Calculated properties

AlI4* → AlI3* + I* step on the Al-terminated γ-TiAl(110) slab by rev-vdW-DF2 (remark: a reactant or product has no intact minimum) → Al-I distance in the transition state (breaking bond) 3.23 Å, magnitude of the transition state's imaginary frequency (rigid slab) 31 cm-1, net Bader charge on the adsorbate in the transition state -1.86 e, zero-point correction to the forward barrier 0.00 eV